| crystal | theory | remark | result |
|---|---|---|---|
| monoclinic Ga2O3(100) contacted by Nb(110) | r²SCAN+rVV10 with HSE06 band edges | this method failed a lab check: a barrier's change between two metals on one substrate | electron barrier height 0.11 eV; hole barrier height 4.06 eV |
| InAs with an a-Si0.6Al0.4O1.8 overlayer | r²SCAN with hybrid band edges | a learned potential made the glass; this method failed its lab check | conduction band offset (insulator minus the semiconductor) 5.133 eV; valence band offset (barrier for holes from the semiconductor into the insulator) 3.338 eV |